[r2SCAN] CdIn2Se4 (cadmium indium selenide) in P-42m, (001) in-plane biaxial strain of +1%, no out-of-plane cell relaxation (remark: doubtful): directional harmonic mean hole mass ⟨1/mh*⟩⁻¹ = 0.421 m_0